tetragonal Hf₂IrSi₂ in #127 by PBEsol → formation enthalpy -1.05 eV atom⁻¹
Au4NiCd in P4/mmm by PBEsol → formation enthalpy -0.04 eV atom⁻¹
orthorhombic LaY₄ in #65 by MS-PBEl → formation enthalpy 0.03 eV atom⁻¹
cubic CaBi₂O₄ in #227 by MACE-MPA-0+D3(BJ) (machine-learned potential) → formation enthalpy -1.88 eV atom⁻¹
rhombohedral La₄NiAg₂Ga in #166 by r²SCAN → formation enthalpy -0.34 eV atom⁻¹
tetragonal Cs₂PbCl₂At₂ in #139 by PET-MAD-S 1.6 (machine-learned potential) → formation enthalpy -1.63 eV atom⁻¹
trigonal CoNi₃Fe₂ in #156 by N12 (remark: doubtful: it includes the strain energy of another functional's geometry) → formation enthalpy 0.04 eV atom⁻¹
TaCoNiPt in F-43m by BLYP → formation enthalpy -0.28 eV atom⁻¹
SnHfMoS6 in P3m1 by LDA (remark: doubtful: it includes the strain energy of another functional's geometry) → formation enthalpy -0.93 eV atom⁻¹
PdNi2AsTe in P21/m by SevenNet-0 (machine-learned potential) → formation enthalpy -0.33 eV atom⁻¹
CuCdGaS3 in Cm, P1 order with 57% unlike pairs by r²SCAN → formation enthalpy -0.72 eV atom⁻¹
Na2ScPSe2S2 in P2/m by LDA (remark: doubtful: it includes the strain energy of another functional's geometry) → formation enthalpy -1.20 eV atom⁻¹
cubic Cs₂SiF₆ in #225 by HSE06 (remark: doubtful: it includes the strain energy of another functional's geometry) → formation enthalpy -3.30 eV atom⁻¹ [measured: formation enthalpy -2801 kJ/mol (298 K)]
cubic Sn₃CdS₄ in #215 by PET-OMat-S (machine-learned potential) → formation enthalpy -0.28 eV atom⁻¹
AgInSe2 in P42/m by PBEsol (remark: doubtful: it relaxed to a cell whose proportions differ from the given one's by over 8%) → formation enthalpy -0.26 eV atom⁻¹ [measured: AgInSe2 (I-42d): formation enthalpy -241.8 kJ/mol]
triclinic Zn₅HgSe₆ in #1 by r²SCAN → formation enthalpy -0.58 eV atom⁻¹